Computed values

When MgAl4O7 (space group C2/c) is calculated with r2SCAN + spin-orbit coupling, the VB spin splitting is 0.00 meV, the valence-band spin-splitting coefficient α is 0.00 eV Å, the spin-orbit-induced spin splitting in the conduction band is 0.00 meV and the spin-splitting strength α in the conduction band is 0.00 eV Å. When lead uranate (space group C2/c) is calculated with r2SCAN + spin-orbit coupling, the r²SCAN energy gap with spin-orbit interaction is 1.87 eV. We ran DFT (r2SCAN) on ZrCo4Rh (space group F-43m) and found that its Zr-4d N(EF) per eV per Zr atom is 0.62, its Co-3d N(EF) per eV per Co atom is 0.60 and its Rh-4d N(EF) per eV per Rh atom is 0.33. When CaMgAu4 (space group C2/m) is calculated with DFT (r2SCAN), the Au 5d orbital occupancy per atom is 9.8 and the DOS-weighted average of E − EF over occupied Au 5d states is -4.44 eV. When trigonal BaSi2 (space group P-3m1) is calculated with DFT (r2SCAN), the real part of the dielectric function at 633 nm is 7.9 and the optical dielectric constant (imaginary part, 633 nm) is 13. We ran DFT (r2SCAN) on NiIrZn (space group C2/m) and found that its bulk resistivity times mean free path along the axis where the product is largest is 15.5 ×10⁻¹⁶ Ω m². We ran DFT (r2SCAN) on CaAg2In5 (space group Immm) and found that its formation energy from the elements is -0.21 eV atom⁻¹. When Hf5ZrIn6 (space group Cmmm) is calculated with DFT (r2SCAN), the plasma frequency is 4.90 eV, the Fermi velocity vF (rms) is 6.05 ×10⁵ m/s, the ρλ is 12.9 ×10⁻¹⁶ Ω m², the smallest intraband plasma frequency is 4.02 eV, the maximum plasma frequency is 5.36 eV and the product of resistivity and electron mean free path along the most favourable axis is 11.0 ×10⁻¹⁶ Ω m². We ran r2SCAN+rVV10 on KNpS3 (space group Pm-3m) and found that its magnetic polarization J is 0.17 T and its spin polarisation at the Fermi level is 100 %. When Rb4KMg3F12 (space group Im-3m) is calculated with DFT (r2SCAN), the nearest-neighbour bond length d(Mg–F) is 1.86 Å, the nearest-neighbour bond length d(K–F) is 2.40 Å and the nearest-neighbour bond length d(Rb–F) is 3.01 Å. When Er3Os (space group Pnma) is calculated with DFT (r2SCAN), the Er-5d N(EF) per eV per Er atom is 0.60 and the Os-5d N(EF) per eV per Os atom is 0.24. When Sc3Pd2Zn3 (space group P-62m) is calculated with DFT (r2SCAN), the B0 is 93 GPa.